Computed values

Task: estimate the r²SCAN+rVV10 result for a surface Mo atom (bonded to H and 10 Mo, and to Ta of the adsorbate; 0.1 Å above the adsorbate-free surface's top heavy atom) beside intact adsorbed Ta(NMe2)5 on bare Mo(110) (coverage 0.89 per nm²) (remark: partly dissociated, with a bond stretched by over 18%; at best metastable, as a reacted form is lower).
Answer: bonded Mo–H distance 2.05 Å, smallest bond length d(Mo–Mo) 2.65 Å, upper end of the Mo–Mo bond-length range 3.20 Å and Mo–Ta bond length to the adsorbate 3.41 Å